crystal & case & functional & remark & segregation energy ΔE$_{seg}$ measured from the same defect in the bulk Si lattice (negative = attractive) [eV] \\
\hline
diffusion of the pair of substitutional Ge and a vacancy on Si sites along the Σ13 (510)[001] symmetric tilt grain boundary in diamond-cubic Si & charge 0 & DFT (r2SCAN) & not checked against measurements & -1.54 \\